DFT results

Q: What does r²SCAN give for a neutral Ta-on-Ru antisite in Ti3TaRu2 (P4/mmm) (24-atom cell, from the pure elements)?
A: The E_form is 2.60 eV.

Q: What does rVV10 give for a 2D form of niobium cobalt telluride NbCoTe₂ (Cmce) (1 layer)?
A: The cleavage energy is 0.50 J/m^2.

Task: estimate the LDA result for Si(Ge)⁰ in Ge1 Si5 (C2) (48-atom cell, Ge-rich) (remark: doubtful: it includes the strain energy of another functional's geometry).
Answer: E_form -0.03 eV

Task: estimate the HSE06 result for Ge(Mg) in CaIrO3-type magnesium metasilicate (1 in 6).
Answer: a 2.697 Å, lattice constant b 9.272 Å, unit-cell parameter c 6.736 Å, doped-site bond distance d_avg, averaged over the 8 nearest neighbours 2.293 Å and lattice volume change on a per-atom basis 4.141 %

Task: estimate the PBEsol result for Al(Co)⁰ in Co-Ga-Al compound CoGa₄Al (I4/mcm) (24-atom cell, from the pure elements).
Answer: E_form 1.96 eV

Task: estimate the vdW-DF3-opt2 result for N substituting for P (site 1 of 4) in Ga5AlP4As2 (Pm) (1 in 8) (remark: doubtful: it includes the strain energy of another functional's geometry).
Answer: substitution energy E_sub 1.05 eV

Q: What does r²SCAN give for the silver cadmium indium selenide AgCdInSe₃ (Cm)?
A: The enthalpy of formation is -0.60 eV/atom.

Task: estimate the PBEsol result for a (001)-oriented surface of Co-Pd-Ni compound Co₂Pd₃Ni₄ (C2/m) (11.0 Å film).
Answer: avg. NN distance r_NN 2.438 Å, slab thickness between the outermost nuclei 9.444 Å and min. internuclear distance 2.337 Å

Task: estimate the HISS result for Bi(Sn) (site 2 of 4) in S3 Se7 Sn4 V1 (P3m1) (1 in 12) (remark: doubtful: the cells may differ in a second way, such as a distortion that only some of them made, so their differences needn't come from the stated change).
Answer: total spin magnetic moment of the cell 3.557 μ_B

Q: What does PBEsol give for the Y-Zr-Rh compound Y₂ZrRh₃ (P-3m1)?
A: The enthalpy of formation is -0.77 eV/atom.

Q: What does r²SCAN give for Ag2HgSeI2 (Cmc21)?
A: The calculated band-gap energy is 1.58 eV.

Task: estimate the PBEsol result for the Mg-Zr-Mo compound MgZr₂Mo (P4/mmm).
Answer: DOS near E_F (about ±0.4 eV) 0.933 states/eV per atom

Q: What does PBEsol give for the Ta-W-Mo compound Ta₃W₂Mo (Cmmm)?
A: The bulk elastic modulus is 258 GPa.

Q: What does PBEsol give for the yttrium aluminum nitride YAlN₂ (Pna2₁)?
A: The polycrystalline transverse sound velocity is 3.452 km/s and the elastic Debye temperature θ_D is 484.0 K.

Q: What does r²SCAN give for O(F) in BaRhF₆ (barium hexafluororhodate(IV)) (R-3m) (1 in 18)?
A: The a is 7.486 Å, the unit-cell parameter c is 7.221 Å, the average nearest-neighbor distance at the doped site is 1.736 Å and the lattice volume change on a per-atom basis is 0.647 %.

Task: estimate the r²SCAN result for S4 Sb1 Sc8 Ta1 (Amm2).
Answer: DOS near E_F (about ±0.4 eV) 0.682 states/eV per atom, polycrystalline shear modulus in the Voigt-Reuss-Hill approximation 35.66 GPa, isotropic Young's modulus in the Voigt–Reuss–Hill (VRH) scheme 93.39 GPa, ν_VRH 0.309, isotropic aggregate V_P 5.342 km/s and polycrystalline transverse sound velocity 2.806 km/s